Simulation summary

near-interfacial O_i defect in an a-Al2O3/a-InGaZn4O7 stack, depth of 5.4 Å in amorphous Al2O3 from interface 2, 1 O neighbor(s) in charge state +2, 4 Al neighbor(s) in charge state -2 by TASK (remark: one site in one model; a metastable level in HSE06; the glass itself may hold the carrier; not converged with the cell's size; its depth differs with its charge; the same calculation in HSE06 missed its lab check) => (-1/-2) charge transition level above the VBM of amorphous InGaZn4O7 0.47 eV
amorphous 3:1:1 indium-gallium-zinc oxide, O atom (neighbours In at 2.09 Å (which has 4 O), In at 2.21 Å (6 O), In at 2.26 Å (6 O), In at 2.27 Å (4 O); 2.47 Å from the defect) at an O vacancy (charge +1; the missing O was bonded to 2 In and 2 Zn; nearest metals Zn at 1.7 Å, In at 2.1 Å, Zn at 2.3 Å, In at 2.4 Å and In at 3.8 Å) by HSE06 on r²SCAN geometries (remark: a learned potential made the glass; it may ionize in a larger cell; this form is never the stable one in HSE06) => s contribution to the local spin moment in the PAW sphere 0.010 electrons, p-orbital spin population in the atom's PAW sphere 0.064 electrons
alpha-quartz SiO2 in P3221, C on O's site, net spin 2 μB at charge 0 and 1 μB at charge -1 by HISS (remark: this method missed its lab check) => trap level E_t − E_v (0/−1) 5.97 eV, trap depth E_c − E_t (0/−1) 3.00 eV
a-Al2O3 with an OH site density of 7.2 sites/nm², methanethiol adsorbed, 1.11 nm² supercell by transition-state theory on rev-vdW-DF2//r²SCAN+rVV10 (remark: not checked against measurements; one patch of a glass that a learned potential made; the slab has a lower form) => Arrhenius E_a for molecular desorption at 250 °C 0.61 eV, base-10 logarithm of the rate constant for desorption of the intact molecule in s⁻¹ at 150 °C 9.3, base-10 logarithm of the rate constant for desorption of the intact molecule in s⁻¹ at 250 °C 10.8, base-10 logarithm of the rate constant for desorption of the intact molecule in s⁻¹ at 350 °C 11.7, base-10 logarithm of the rate constant for desorption of the intact molecule in s⁻¹ at 450 °C 12.3
LaSi2 (lanthanum disilicide) in I41/amd, No. 141, La-Si divacancy by DFT (PBEsol) (remark: the same calculation in r2SCAN missed its lab check on diffusion in compounds; a lower path may exist) => activation energy for migration within the ab plane 1.93 eV, activation enthalpy of diffusion perpendicular to c, ΔH_f + ΔH_m, at stoichiometry and 300 °C 3.87 eV, migration energy along the c axis 1.93 eV, activation enthalpy for diffusion parallel to c, ΔH_f + ΔH_m, at stoichiometry and 300 °C 3.87 eV
loss of hydrogen to the surface, cyclo[CH2CH2CH2CH2CH2]* → cyclo[CH2CH2CH2CH2CH]* + H*, on Si-terminated C54-TiSi2(111) by RPBE//rev-vdW-DF2 (remark: the reactant is unbound in this method, so this means little) => reaction barrier measured from the adsorbed reactant 1.75 eV
Ir(111) with a quarter monolayer of O adsorbed at fcc hollows in a (2×2) pattern, surface Ir atom (bonded to O and 9 Ir, and to S of the adsorbate; 1.1 Å below the adsorbate-free surface's top heavy atom; one of 2 alike) beside adsorbed atomic S, θ = 0.98 nm⁻² by r²SCAN+rVV10 => interatomic distance between bonded Ir and O atoms 2.07 Å, shortest Ir–Ir bond length 2.65 Å, maximum Ir–Ir bond length 2.89 Å, r(Ir_surf–S_ads) 2.30 Å
gas-phase bond fission of RuO2H yielding Ru(O)H + O by B2GP-PLYP-D3(BJ)//ωB97X-D3(BJ) (remark: not checked against measurements) => dissociation energy at 0 K 5.53 eV
tantalum incorporated at one Si lattice site 3.0 Å beneath the NiSi2(111) surface (Si-terminated) by RPBE on rescaled rev-vdW-DF2 geometries (remark: the same calculation in rev-vdW-DF2 missed its lab check on pure metals) => formation energy of substitutional Ta on the Si site (referenced to the elemental solids) 0.51 eV, solute segregation energy (zero at the corresponding site 4.6 Å deep, negative where this site is more stable) -0.23 eV
Nb (niobium metal) in Im-3m, No. 229, under (123)[11-1] shear, all other stress components relaxed by RPBE => shear stress (true) at 21% applied shear strain 7.90 GPa, shear stress (true) at 24.5% applied shear strain 8.68 GPa, shear stress (true) at 26.2% applied shear strain 8.63 GPa
silylation channel of the gas-phase AlH(CH3)2 + Si2Cl6 reaction leading to AlH(SiCl3)(CH3) + SiCl3CH3 by r²SCAN-D4//ωB97X-D3(BJ) (remark: not checked against measurements) => enthalpy of activation at 298 K (singlet pathway, from separated reactants) 85.2 kJ mol⁻¹
monoclinic P21/c phase of ZrO2 with 3.12% uncompensated vacancies on the O sublattice, in its most stable orientation for a coherent match to the (001) plane of the polar polymorph under +2% biaxial strain, Zr32O62 supercell by r2SCAN meta-GGA (remark: not checked against measurements) => calculated band gap (counting any defect levels) 1.04 eV
iPrOH adsorbed on Si0.5Ge0.5(100)-(2×1), with one H on each dimer atom, associative (non-dissociative) adsorption at 0.82 nm⁻² by rev-vdW-DF2//r²SCAN+rVV10 (remark: not checked against measurements; one random arrangement of the alloy) => binding energy to the surface (negative if bound) -0.33 eV
amorphous Si3N4 bearing 4.3 NH2 groups and 4.3 NH groups per square nanometer, surface Si atom (bonded to 4 N; 3.6 Å below the adsorbate-free surface's top heavy atom) beside intact adsorbed ZrCp(NMe2)3, θ = 0.86 nm⁻² by r²SCAN ΔSCF on r²SCAN+rVV10 geometries (remark: its lab check passed, but had no case like this; one small patch, and a learned potential made the glass; the surface is metastable, as it has a lower form; partly dissociated, with a bond stretched by over 18%; a bond of the surface opens) => E_B(Si 2p3/2) (adsorbate-free surface E_vac = 0, calibrated to one experimental line) 105.28 eV, Si 2p3/2 core-level shift with respect to the substrate line 0.05 eV, initial-state contribution to the substrate-referenced silicon 2p3/2 binding-energy shift 0.11 eV, final-state relaxation term in BE(Si 2p3/2) − BE(substrate Si 2p3/2) -0.06 eV
RhCl(CO)2* + AlCl2* -> Rh(CO)2* + AlCl3* on Al/Rh-terminated RhAl (110) by r²SCAN+rVV10//rev-vdW-DF2 (remark: the same calculation in rev-vdW-DF2 missed its lab check; close to its periodic image, so may depend on the cell's size; the saddle is only one stage's, and another may be higher; DFT didn't follow the whole path; the top lies below the separated reactants or products) => activation barrier from reactants adsorbed at infinite separation -0.07 eV
vacancy-compensated antipolar Pbca-Hf0.5Zr0.5O2 (6.25 cation% Al, 6.25 cation% Y, 3.12% of O sites vacant), fully relaxed, single Hf14Zr14Al2Y2O62 SQS by DFT-LDA (remark: not checked against measurements) => short lattice constant of the pseudocubic cell 4.992 Å, middle pseudocubic lattice parameter 5.019 Å, longest pseudocubic lattice constant 5.150 Å
bare Co(0001), surface Co atom (bonded to 12 Co; 1.9 Å below the surface's top heavy atom; one of 16 alike) by r²SCAN ΔSCF on r²SCAN+rVV10 geometries (remark: its calibration, in a metal, may not carry over; about the mean of a spin-split line) => Co 2p3/2 core-electron binding energy (CEBE) from E_F on a scale anchored to one measured line 778.47 eV
wurtzite Al0.67Sc0.33N with O on 12.5% of the anion sites and compensating vacancies on 4.17% of the cation sites, stress-free, one quasi-random Al30Sc16N42O6 cell by DFT (PBEsol) (remark: not checked against measurements) => cell length a 3.278 Å, c-axis lattice parameter 4.941 Å
amorphous InGaZnO4 of low density (5.24 g/cm³), Zn atom (bonded to 4 O; 3.70 Å from the defect) at interstitial H (charge -1; as H on metal; nearest metals Zn at 1.7 Å, Zn at 1.8 Å, In at 3.1 Å, In at 3.4 Å and Zn at 3.7 Å) by HSE06 on r²SCAN geometries (remark: such values missed their lab check; a learned potential made the glass; the structure isn't a minimum in HSE06; usually not the lowest form at this charge; includes a lasting rearrangement of the glass) => zinc-67 quadrupolar coupling C_Q 26.6 MHz
reaction MoHCp(CO)* → MoH(CO)* + (Cp)* on Mo(110) by harmonic transition-state theory on r²SCAN+rVV10//rev-vdW-DF2 (remark: the same calculation in rev-vdW-DF2 missed its lab check on barriers; the barrier may be too low, as DFT didn't follow the whole path; a much lower path may exist) => lg(k_fwd/s⁻¹) at 200 °C -4.4, lg(k_fwd/s⁻¹) at 300 °C -1.5, lg(k_fwd/s⁻¹) at 400 °C 0.5, 300 °C reverse rate constant per site at unit coverages, log10(k/s⁻¹) 0.5
clean W(110), bis(cyclopentadienyl)dimethylhafnium adsorbed on a full inhibitor layer of trimethoxy(propyl)silane (bound by Si(nPr)(OMe)3 → SiC5H13O2* + CH2O* + ½ H2; 2.0 per nm²), 1.48 nm² supercell by r²SCAN+rVV10 (remark: not checked against measurements) => energy change on adsorption of the intact molecule (negative if bound) -0.81 eV
anatase-type TiO2 with Te occupying 4 of the Ti sites in 8 formula units, single SQS, zero stress, space group P1 by DFT (PBEsol) (remark: not checked against measurements; the anatase cell is partly reconstructed; functionals give different forms of the anatase cell) => ω_min of the optical phonons at Γ (24-atom cell, nonanalytic term excluded) 40 cm^-1, max. optical phonon freq. at Γ (24-atom cell, no NAC) 864 cm^-1
AlN(0001) with 0.75 ML NH2 and 0.25 ML NH3 on the surface Al atoms, after the reaction N-H* + MoF6 → N-MoF5* + HF, reaction MoF5* + H2 → MoHF4* + HF, at a gas pressure of 10 Pa, in a 1.00 nm² simulation cell by transition-state theory on optB88-vdW//r²SCAN+rVV10 (remark: not checked against measurements; a lower path may exist; the adsorbed by-product has given its proton to another atom; the polar slab has an unscreened field; the precursor's own reaction is doubtful; the reference surface relaxed to a lower form) => log10(r_net / s⁻¹) per site at 150 °C, competing reactions neglected -14.0, log10(r_net / s⁻¹) per site at 250 °C, competing reactions neglected -11.0, log10(r_net / s⁻¹) per site at 350 °C, competing reactions neglected -9.0, log10(r_net / s⁻¹) per site at 450 °C, competing reactions neglected -7.6
SbH2Br⁻(g) → SbHBr(g) + H⁻(g) by ωB97M-V//ωB97X-D3(BJ) (remark: not checked against measurements) => dissociation energy (T = 0 K) 3.04 eV
polar orthorhombic ZrO2 (space group 29) with cation-site Y at 6.25% and compensating O vacancies on 1.56% of the O sublattice, epitaxial constraint: polar phase (001), biaxial strain -3%, orientation of lowest energy for this phase, 1 SQS, Zr30Y2O63 by r²SCAN+rVV10 => mean q_B(Y) 2.23 e, mean q_B(Zr) 2.68 e, mean q_B(O) -1.35 e
Br transfer from Al(CH3CH(CH2)CH3)3Br* to the Al/Sc-terminated Al3Sc(111) surface to give Al(CH3CH(CH2)CH3)3* and Br* by rev-vdW-DF2 (remark: this method missed its lab check; only an estimate, as no saddle converged) => reaction barrier measured from the adsorbed reactant 0.35 eV
dissociation of adsorbed TiI3 into TiI2* and I* on Al-terminated Al3Ti(110) by RPBE//rev-vdW-DF2 (remark: this method puts whole depositions too far uphill) => ΔE_rxn (species adsorbed separately) 0.01 eV
SiHCl3 adsorbed on Si(100)-(2×1), with one F on each dimer atom, coverage 0.85 per nm², intact by r²SCAN+rVV10 (remark: at best metastable, as a reacted form is lower in r2SCAN+rVV10) => deformation energy of the surface 0.04 eV, adsorbate preparation energy 0.01 eV, interaction energy between the distorted adsorbate and distorted surface -0.38 eV, nonlocal vdW term of the adsorption energy -0.23 eV, change in zero-point vibrational energy on adsorption 0.02 eV, highest harmonic vibrational frequency of the adsorbate 2312 cm^-1
anti-aligned SnS2 bilayer in the AbC AcB registry, atomic planes listed from the bottom, A/B/C for anions and a/b/c for cations by rev-vdW-DF2 (remark: not checked against measurements; sensitive to the choice of valence shells) => distance from the top atomic plane of the lower layer to the bottom atomic plane of the upper layer 2.937 Å
P42/nmc ZrO2 containing 3.12 cation% La, 3.12 cation% Al and compensating vacancies on 1.56% of O sites, fully relaxed, single Zr30LaAlO63 SQS by r²SCAN+rVV10 => O effective coordination number 3.2, average bond distance of O to its bonded neighbors 2.138 Å
TiAl (titanium monoaluminide) in P4/mmm, No. 123, free-standing 3.05 nm thick (001) film, 15 atomic layers thick, Al-terminated on both sides, indices refer to the four-atom unit cell by RPBE on rescaled r²SCAN geometries => density of states at the Fermi level 0.901 states/(eV atom)
Ta in place of one Si atom 0.5 Å below the Si-terminated tetragonal WSi2(112) surface by RPBE on rescaled rev-vdW-DF2 geometries (remark: the same calculation in rev-vdW-DF2 missed its lab check on pure metals) => formation energy of substitutional Ta on the Si site (referenced to the elemental solids) 1.16 eV, solute segregation energy (zero at the corresponding site 4.4 Å deep, negative where this site is more stable) -0.36 eV